Simulation summary

At the rSCAN level, Mg4CdO5 (Immm) shows a calculated band gap of 3.0 eV. At the DFT (PBEsol) level, the strontium zinc nitride Sr2ZnN2 (Fmmm) (remark: doubtful: it relaxed to a cell whose proportions differ from the given one's by over 8%) shows a static dielectric constant of 17. At the DFT (PBEsol) level, the (110) surface plane of LiBi intermetallic (P4/mmm) (9.4 Å film) shows a work function of 3.8 eV. According to optB88-vdW, Hf_Sc in scandium iridium silicide Sc4Ir7Si6 (Im-3m) (1 in 8) has a density of states within about 0.4 eV of the Fermi level of 0.421 states/eV per atom.